First-principles data

reaction MoH2Cp2* + O* → MoH2(Cp)* + cyclo[CH(O)CHCHCHCH]* on Mo(321) by harmonic transition-state theory on r²SCAN+rVV10//rev-vdW-DF2 (remark: the same calculation in rev-vdW-DF2 missed its lab check on barriers; only an estimate, as no saddle converged) -> log10 of the forward rate constant in s⁻¹ (200 °C, per site at unit coverages) -13.5, log10 of the forward rate constant in s⁻¹ (300 °C, per site at unit coverages) -8.9, log10 of the forward rate constant in s⁻¹ (400 °C, per site at unit coverages) -5.6, log10 of the backward rate constant in s⁻¹ (300 °C, per site at unit coverages) -6.2
neutral K atom interacting with a neutral Tl atom in vacuum, screened-to-unscreened ratio of the internuclear potential, for the lowest state found by scalar-relativistic r²SCAN (remark: not checked against measurements; lacks spin-orbit coupling, which matters here) -> screening function (2.8 Å apart) -1.63e-05, screening function (3 Å apart) -5.64e-05
electron-induced ion-pair dissociation of gaseous CoCl₂(AsH₃) into AsH₃⁺ and CoCl₂⁻ by ωB97M-V//ωB97X-D3(BJ) (remark: not checked against measurements) -> thermochemical threshold energy at 0 K 7.68 eV
the gas-phase dissociative ionization e⁻ + Al(nPr)Cl → AlCl⁺ + nPr + 2 e⁻ by CCSD(T)//ωB97X-D3(BJ) (remark: not checked against measurements) -> thermochemical threshold energy at 0 K 10.50 eV
(101)-oriented alpha-cristobalite SiO₂ with 4.9 Q3 Si-OH surface sites per nm², band of the antisymmetric Si-O stretch of O bonded to two Si (one mode per cell) at the reacting site after the step O-H* + SiMe3Cl → O-SiMe2Cl* + CH4, computational cell 1.6 nm² in area by DFT-PBEsol (remark: not checked against measurements; the product may have lower forms; rough, from few k-points) -> infrared intensity (per cell, summed over both in-plane directions) 33 km/mol
gaseous V(OiPr)⁻, quartet, anion of: isopropoxovanadium by ωB97X-D3(BJ) -> V-O distance 1.874 Å
the reaction SiHOH* → SiOH* + H* on Mo/Si-terminated tetragonal MoSi2(110) by harmonic transition-state theory on optB88-vdW//rev-vdW-DF2 (remark: the same calculation in rev-vdW-DF2 missed its lab check on barriers) -> log10 of the forward rate constant in s⁻¹ (200 °C) 7.0, log10 of the forward rate constant in s⁻¹ (300 °C) 8.1, log10 of the forward rate constant in s⁻¹ (400 °C) 8.9, log10 of the backward rate constant in s⁻¹ (300 °C, per site at unit coverages) 8.1
coincidence interface of Al3Sc(111) with N-terminated TiN(111), periodic interface cell with 1:4 surface cells, 0° between the lattices, TiN strain -3.4% × -3.4% by r²SCAN+rVV10 (remark: not checked against measurements; an idealized interface; the partner is strained, as a thick film wouldn't be) -> work of cleaving inside the Al3Sc, leaving its interfacial layer attached 3.04 J/m²
vacuum-separated ZrO₂ (001) slab containing 6 cation planes and constructed from the tetragonal structure (space group P42/nmc), hkl in the 3.6 × 3.6 × 5.2 Å cell setting, 1 HF/26 Å² adsorbed on each face by r²SCAN+rVV10 (remark: not checked against measurements) -> energy of the crystal that it was cut from relative to the bulk monoclinic (P21/c) phase 60.9 meV per cation
amorphous In-Zn oxide (In:Zn = 1:5), O atom (bonded to 1 In and 3 Zn; 3.82 Å from the defect) at interstitial H (charge -1; as H on metal; nearest metals Zn at 1.7 Å, Zn at 1.9 Å, In at 2.5 Å, Zn at 2.6 Å and Zn at 2.7 Å) by HSE06 on r²SCAN geometries (remark: such values missed their lab check; a learned potential made the glass; usually not the lowest form at this charge; the sign means little, as η is near 1) -> quadrupole coupling C_Q of ¹⁷O 1.88 MHz
orthorhombic Ge2 Pt3 (No. 63), r2SCAN-relaxed structure, a < c < b by LAK -> mean Fermi velocity 7.63 ×10⁵ m/s
H/Ru(0001) (1 ML, fcc hollow), surface Ru atom (bonded to 2 H and 9 Ru, and to O of the adsorbate; level with the adsorbate-free surface's top heavy atom; one of 2 alike) beside reacted Co(CO)3(NO) (turned into C3HCoNO4 (with H from the slab, on H and Ru)), surface coverage 0.99 nm⁻² by r²SCAN+rVV10 (remark: other products may be lower) -> shortest bond length Ru-H 1.88 Å, longest bond length Ru-H 1.90 Å, shortest bond length Ru-Ru 2.57 Å, longest bond length Ru-Ru 2.77 Å, bond length Ru-O (to the adsorbate) 2.21 Å